Computed values

Within HSEsol, the (001) facet of Cu2RhSe4 [P2/m] (17.1 Å film) is found to have a calculated energy gap of 0.00 eV.
Within r2SCAN meta-GGA, MgYAuCu [F-43m] is found to have a lattice constant a of 6.769 Å.
The (11-20) facet of AuCMn2 [R-3m] (8.6 Å film) was studied in HSE03, where its calculated energy gap equals 0.00 eV.
The (110) facet of Ni4Zn [I4/m] (3.9 Å film) was studied in vdW-DF2, where its WF equals 4.34 eV.
The (001) facet of Ba3Pd4Zn4 [I-43m] (7.9 Å film) was studied in DFT (PBEsol), where its WF equals 3.79 eV.
Within r2SCAN meta-GGA, Ru substituting for Ge in ZnGeO3 [Pnma] (1 in 8) is found to have a ΔE_sub of 2.36 eV.
Within optB88-vdW, the (100) facet of BNbV [I4/mmm] (8.2 Å film) is found to have a WF of 3.74 eV.
Within r2SCAN meta-GGA, a substitutional P impurity at the Se site in Pd3Se2Tl2 [R-3m] (1 in 8) is found to have a ΔE_sub of 0.52 eV.
Within DFT (PBEsol), the (110) facet of AgInSn [F-43m] (11.7 Å film) is found to have a calculated energy gap of 0.00 eV.
Within HSE06 hybrid DFT, the (100) facet of I5KNa4 [Immm] (4.6 Å film) is found to have a calculated energy gap of 4.46 eV.
AlGa3Ge2La2Pd2 [C2] was studied in vdW-DF-C09, where its average DOS within approximately ±0.4 eV of the Fermi level equals 0.280 states/eV per atom.
Within r2SCAN meta-GGA, the (100) facet of Ca2MgSe3 [Immm] (6.1 Å film) is found to have an ionization energy of 4.26 eV.